1. InGaZnO$_{4}$ (amorphous, low density, 5.53 g/cm³), O atom (bonded to 1 In and 2 Ga; 3.07 Å from the defect) (the lower in shift of 2 such) at an O vacancy (charge 0; the missing O was bonded to 1 Ga and 2 Zn; nearest metals Ga at 1.4 Å, Zn at 1.8 Å, Ga at 2.9 Å, Zn at 3.1 Å and Ga at 3.8 Å): r²SCAN (remark: not checked against measurements; a learned potential made the glass; with the core hole its sign may differ) initial-state O 1s binding-energy shift (relative to its element's mean in the defect-free film) 0.03 eV, initial-state O 1s binding-energy shift (relative to the same atom without the defect) 0.12 eV
2. amorphous oxide with a metal composition of In:Ga:Zn = 3:1:2, O atom (bonded to 1 In and 2 Zn; 3.12 Å from the defect) at an O vacancy holding one H (charge -1; as H on metal; the missing O was bonded to 1 In, 1 Ga and 2 Zn; nearest metals Zn at 1.9 Å, Ga at 1.9 Å, Zn at 2.4 Å, In at 3.2 Å and Ga at 3.4 Å): r²SCAN (remark: not checked against measurements; a learned potential made the glass; it may ionize in a larger cell; metals trap two of the electrons, and in HSE06 such forms are almost never as stable as charge +1; without the cell's charged background, about 0.2 eV higher per unit of positive charge; with the core hole its sign may differ) initial-state O 1s binding-energy shift (relative to its element's mean in the defect-free film) -0.57 eV, initial-state O 1s binding-energy shift (relative to the same atom without the defect) 0.20 eV